Computed values

Calculations on Sn2GeSiO8 (Cmm2, No. 35) with DFT-LDA yield an average electron effective mass of 0.23 m₀.